DFT results

crystal	space group	system	theory	remark	result
Rb2KNbO4	I-42m	Ca substituting for K, sublattice concentration 1/4	HSE06	doubtful	cell spin magnetic moment 0.500 μB; largest local spin magnetic moment μ_spin 0.051 μB
ordered In0.875Ga0.125P0.125As0.875	P1	neutral In vacancy defect (site 3 of 7), cell size N_atoms = 32	r2SCAN+rVV10	doubtful	cell spin magnetic moment 0.905 μB